Calculated properties

Task: estimate the PBE+D3(BJ) result for antimony-site lead (site 3 of 3) in monoclinic BiSb3S2Te4 (space group Cm) (site fraction 1/9) (remark: doubtful).
Answer: net spin moment of the cell 0.382 μB and largest spin moment on one atom 0.023 μB

Task: estimate the DFT (LDA) result for lead-site indium in cotunnite-type lead difluoride (In doping level: 12.5%).
Answer: net spin moment of the cell 1 μB and largest spin moment on one atom 0.423 μB

Task: estimate the DFT (r2SCAN) result for S substituting for Br in RbSn2AsBr2 (space group P-6m2) (1 in 8) (remark: doubtful: the moment doesn't fit the electron count, so bands are partly filled on this k-mesh).
Answer: net spin moment of the cell 0.557 μB and largest spin moment on one atom 0.058 μB

Q: What does DFT (r2SCAN) give for oxygen-site nitrogen (site 1 of 2) in rhombohedral yttrium scandate (space group R32) (site fraction 1/18)?
A: The net spin moment of the cell is 1 μB and the largest spin moment on one atom is 0.555 μB.

Task: estimate the revTPSS result for a neutral missing zinc atom (next to 4 S) in rhombohedral MgZn3S3Se (space group R3m) (32-atom supercell) (remark: doubtful).
Answer: net spin moment of the cell 0.177 μB and largest spin moment on one atom 0.044 μB

Task: estimate the WC result for a neutral missing magnesium atom (site 1 of 2) in trigonal Mg4GeSiO8 (space group P3m1) (28-atom supercell).
Answer: net spin moment of the cell 2 μB and largest spin moment on one atom 0.356 μB

Task: estimate the DFT (LDA) result for a neutral missing fluorine atom in rhombohedral Cs2FCl (space group R-3m) (-1.2% biaxial epitaxial strain on (0001) (ordered-phase indexing), 28-atom simulation cell) (remark: doubtful).
Answer: net spin moment of the cell 0.000 μB and largest spin moment on one atom 0.000 μB

Q: What does DFT-PBEsol give for a neutral missing potassium atom (12-fold site) in tetragonal K3NbO8 (space group I-42m) (24-atom supercell)?
A: The net spin moment of the cell is 1 μB and the largest spin moment on one atom is 0.080 μB.